Computed values

Sr₅Au₄Ge (strontium gold germanide) (space group P4/mmm, no. 123), (1 1 0) surface plane, 10.6 Å film
functional: PBEsol
vacuum work function: 2.69 eV

YSc₂Sb₃ (yttrium scandium antimonide) (space group I4/mmm, no. 139), (1 0 0) surface plane, 6.3 Å film
functional: PBEsol
vacuum work function: 4.14 eV

LaInO (lanthanum indium oxide) (space group P4/nmm, no. 129), (1 0 0) surface plane, 6.1 Å film
functional: GAM
vacuum work function: 2.81 eV

Zr-Nb compound Zr₂Nb (space group P4/nmm, no. 129), (1 0 0) surface plane, 8.3 Å film
functional: HSE06
vacuum work function: 3.19 eV

BaCuSi (barium copper silicide) (space group P4/nmm, no. 129), (1 0 0) surface plane, 10.4 Å film
functional: PBEsol
vacuum work function: 2.84 eV

Ir-Co-Ag compound IrCo₄Ag₃ (space group P3m1, no. 156), (112̄0) surface plane, 5.3 Å film
functional: r2SCAN+rVV10
vacuum work function: 4.51 eV

Sr-Mg-In compound Sr₅MgIn₄, (110)-oriented slab, about 9 Å thick
functional: r²SCAN
vacuum work function: 3.18 eV

Ir-Rh compound Ir₈Rh, (100)-oriented slab, about 8 Å thick ({110} on the underlying cubic axes), with Ni for the outermost Ir
functional: HSE06
remark: doubtful
vacuum work function: 4.33 eV

Co-Pd-Ni compound Co₃PdNi₂ (space group P6̄m2, no. 187), (112̄0) surface plane, 3.8 Å film
functional: HSE06
vacuum work function: 4.29 eV

TaV₅C₆ (tantalum vanadium carbide) (space group C2/m, no. 12), (0 1 0) surface plane, 13.3 Å film
functional: WC
vacuum work function: 4.34 eV

Ti-Co-Ga compound Ti₃Co₂Ga₃ (space group P6̄2m, no. 189), (101̄0) surface plane, 11.4 Å film
functional: HSE06
vacuum work function: 4.09 eV

Mg-Rh-Ga compound Mg₃RhGa₂ (space group Immm, no. 71), (0 0 1) surface plane, 7.7 Å film
functional: WC
vacuum work function: 3.28 eV

Ag-In compound Ag₂In₃ (space group C2/m, no. 12), (1 0 0) surface plane, 4.5 Å film
functional: PBEsol
remark: doubtful: the k-mesh, or the interpolation on it, may be too coarse
vacuum work function: 4.24 eV

Ni-Sn compound Ni₂Sn₃, (0001)-oriented slab, about 11 Å thick, with Au for the outermost Ni
functional: SOGGA
vacuum work function: 4.26 eV

copper germanium telluride (Cu₂GeTe₃), (010)-oriented slab, about 13 Å thick
functional: HSEsol
remark: doubtful: this k-mesh is coarse for a metal
vacuum work function: 4.84 eV

Ti-Ru-Pt-Al compound Ti₂Ru₄PtAl₃ (space group R3m, no. 160), (112̄0) surface plane, 4.3 Å film
functional: r2SCAN+SOC
vacuum work function: 4.69 eV